First-principles data

Task: estimate the LDA result for PbGe2Te3 (space group Cm) (+1% isotropic strain within the (001) plane).
Answer: energy relative to the unstrained cell 1.092 meV/atom and mean in-plane stress, positive in tension 0.649 GPa